LAK on r²SCAN geometries gives an O atom (neighbours Ga at 1.81 Å (which has 4 O), Zn at 1.92 Å (4 O), Zn at 2.04 Å (5 O); 2.57 Å from the defect) at interstitial H (charge 0; as H on metal; nearest metals Zn at 1.7 Å, In at 2.2 Å, Ga at 2.7 Å, Ga at 3.1 Å and Ga at 3.2 Å) in InGaZnO4 in the amorphous phase (remark: a learned potential made the glass; the structure isn't a minimum in HSE06; this form is never the stable one in HSE06) an isotropic component of the ¹⁷O hyperfine tensor of -20.2 MHz, a principal ¹⁷O HFCC (smallest in magnitude) of 1.8 MHz, a principal value of A(¹⁷O) with the second-largest magnitude of 2.2 MHz and a ¹⁷O hyperfine tensor eigenvalue of greatest magnitude of -64.7 MHz.